Calculated properties

rhombohedral ScSnSbTe₄ (space group R3m, No. 160) by optB88-vdW → calculated E_g 0.46 eV
tetragonal Al₄NP₂Sb (space group P4̄m2, No. 115), +1.6% biaxial strain in the (110) plane by HSE06 → calculated E_g 0.72 eV
tetragonal V₂Tl (space group I4/mmm, No. 139) by HSE06 → calculated E_g 0.00 eV
tetragonal LiAgAl₂Se₄ (space group I4̄2m, No. 121), +1.8% shear strain between [110] and [001] by DD-RSH-CAM → calculated E_g 3.11 eV
W2V2SSe7 (space group P3m1) by TASK → calculated E_g 0.00 eV
tetragonal Zn₅STe₄ (space group I4̄m2, No. 119) by SCAN → calculated E_g 1.45 eV
monoclinic Ta₅Cu (space group C2/m, No. 12) by HSE06 → calculated E_g 0.00 eV
tetragonal CeScSi (space group I4/mmm, No. 139), -1% biaxial strain in the (001) plane by HSE06 → calculated E_g 0.00 eV
trigonal Ga₅Al₃P₈ (space group P3m1, No. 156), on the lattice of Ga5Al3As8 by DSH → calculated E_g 2.22 eV
tetragonal GaAl₄As₂Sb₃ (space group I4̄m2, No. 119) by HSE06 → calculated E_g 1.60 eV
rhombohedral In₂GaAl₂N₅ (space group R3m, No. 160), -1% uniaxial strain along [1-100] by LDA → calculated E_g 0.83 eV
hexagonal Ti₂SiC (space group P6₃/mmc, No. 194) by PBEsol → calculated E_g 0.00 eV